Calculated properties

crystal  symmetry  case  theory  remark  result
α-cristobalite SiO2(101) with 4.9 single silanols per nm²  -  band of the Si-O stretch of O bonded to Hf and Si (mixed with the Hf-O stretch of O bonded to Hf and Si; one mode per cell) at the reacting site before the step O-HfCl3* + N2H4 → O-HfCl2(NHNH2)* + HCl (earlier: HfCl4 binds at O-H and loses Cl as HCl), 1.6 nm² cell  rev-vdW-DF2  not checked against measurements  infrared intensity per cell for polarization perpendicular to the surface 350 km/mol
a free-standing (011) film of 8 cation layers cut from polar orthorhombic (Pca21) HfO2  -  polar axis c, with 1 × (NH2⁻ added on the positive face and H⁺ added on the negative face) per 37 Å² cell  PBEsol on r²SCAN+rVV10 geometries  not checked against measurements; sensitive to the arrangement of H  vacuum level offset ΔE_vac (positive polar face minus negative polar face) 0.83 eV
pristine ruthenium (0001) substrate  -  surface Ru atom (bonded to 9 Ru, and to In of the adsorbate; level with the adsorbate-free surface's top heavy atom; one of 3 alike) beside reacted InCl3 (split into ClIn (on Ru) and 2 × Cl (on Ru)), surface coverage 0.99 nm⁻²  PBEsol ΔSCF on r²SCAN+rVV10 geometries  its lab check passed, but had no case like this; other products may be lower  binding energy of the Ru 3d5/2 photoemission line (zero at the Fermi level, calibrated using one measured line) 279.63 eV; Ru 3d5/2 core-level shift with respect to the substrate line -0.36 eV
reduced-density amorphous InGaZnO4 (ρ = 5.53 g cm⁻³)  -  In atom (bonded to 6 O at 2.12 to 2.47 Å), pristine structure from quench run 6  LAK on r²SCAN geometries  such values missed their lab check, which had only other elements; a learned potential made the glass  QCC C_Q for In-115 128 MHz
(110)Si/SiO2 structure  -  Si atom (bonded to 1 H at 1.52 Å, 1 O at 1.72 Å and 3 Si at 2.36 to 2.43 Å; bonded to the added H; 0.5 Å into the Si from the interface) at interstitial H (charge -1; 0.1 Å into the Si from the interface) in a stack  PBEsol ΔSCF on HSE06 geometries  atoms' shifts narrowly missed their lab check; one small model of the interface; the frozen core made Si's shifts 12% too large in test molecules  ΔEB(Si 2p) referenced to the mean EB inside the Si without the defect -0.12 eV; silicon 2p chemical shift excluding final-state screening, referred to the average photoemission line inside the Si without the defect -0.49 eV; contribution of final-state effects to ΔEB(Si 2p), measured from the mean EB inside the Si without the defect 0.37 eV
Mo  Im-3m  free-standing 0.47 nm thick (100) film, 3 atomic layers, 300 K, current along [001]  r2SCAN  not checked against measurements; magnetic here, unlike the bulk, perhaps spuriously  width-normalised ballistic conductance for a chemical potential shift of -0.2 eV 9.07 G₀/nm; width-normalised ballistic conductance for a chemical potential shift of -0.1 eV 8.26 G₀/nm; width-normalised ballistic conductance for a chemical potential shift of +0.1 eV 7.79 G₀/nm; width-normalised ballistic conductance for a chemical potential shift of +0.2 eV 7.73 G₀/nm
the gas-phase dissociative electron attachment e⁻ + nPrCHO → CH2CHO + C2H5⁻  -  parent molecule: butanal  ωB97M-V//ωB97X-D3(BJ)  not checked against measurements  thermodynamic threshold (T = 0 K) 3.70 eV
gaseous CoO  -  name: cobalt monoxide  ωB97M-V//ωB97X-D3(BJ)  -  Co 4s contribution to the orbital from which the electron is removed in vertical ionisation 46 %; Co 3d contribution to the orbital from which the electron is removed in vertical ionisation 45 %; O 2p contribution to the orbital from which the electron is removed in vertical ionisation 8 %; rms radius of the hole orbital for vertical ionization 1.3 Å